Simulation summary

1. LiCdPSe4 (I-4): MACE-MPA-0 (machine-learned potential) shear modulus (Hill average) 7.34 GPa, Young's modulus (Hill average) 19.55 GPa, elastic constant C11 28.94 GPa, elastic constant C12 11.06 GPa, elastic constant C13 17.21 GPa, elastic constant C33 26.77 GPa
2. Sr3Al3Ge2NbO14 (P321): r²SCAN formation energy -3.00 eV per atom
3. Ti4GeC2Bi (P-6m2), (11-20) surface, 7.9 Å film: PBEsol calculated band gap 0.00 eV
4. Zr2HfSiO8 (I-4): r²SCAN volume 10.7 Å³ per atom
5. Ti2MoC2Si (P-6m2), boron atom occupying a carbon lattice site (next to 3 Mo and 3 Ti), 1/16 substitution: HSE06 (remark: doubtful: the cells may differ in a second way, such as a distortion that only some of them made, so their differences needn't come from the stated change) density of states within about 0.4 eV of the Fermi level 0.297 states/eV per atom
6. YbBr2 (Pbcn), (001) surface, 10.8 Å film: TM (remark: 4f levels left out) electron affinity 2.91 eV
7. Ti4CoCu3 (I4mm), (100) surface, 10.7 Å film: r²SCAN mean distance to the nearest neighbour 2.458 Å, distance between the film's outermost nuclei 8.626 Å, shortest distance between two atoms 2.225 Å
8. MgAgCl3 (R-3): HSEsol (remark: doubtful) hole mass (harmonic mean over directions) 1.756 m_e
9. Ca2Ru2O7 (I41/amd): r2SCAN-L density of states within about 0.4 eV of the Fermi level 0.687 states/eV per atom
10. Ti2MnFe(110) surface (P4/mmm), film 8.3 angstroms in thickness: r²SCAN (remark: doubtful) surface energy 2.10 J/m²
11. ordered CdS0.75Te0.25(010) surface (Cm), film 8.5 angstroms in thickness: HSE06 calculated smallest direct gap 2.546 eV
12. Ca3Hg2As3P (Cm): r²SCAN mean distance from As to its 6 nearest neighbours 2.899 Å, mean distance from P to its 6 nearest neighbours 2.854 Å
13. Ta4AlGe (P4/mcc), titanium atom occupying a tantalum lattice site, 1/16 substitution: optPBE-vdW density of states within about 0.4 eV of the Fermi level 0.621 states/eV per atom
14. PtNi2Cu3 (Cm): r²SCAN bulk modulus 200 GPa
15. CsRbMn2Br6 (P-6m2): LDA (remark: not the ground state; doubtful) hole mass (harmonic mean over directions) 1.138 m_e
16. Sc2ZnAl2 (P4/mbm): OFR2 density of states within about 0.4 eV of the Fermi level 0.515 states/eV per atom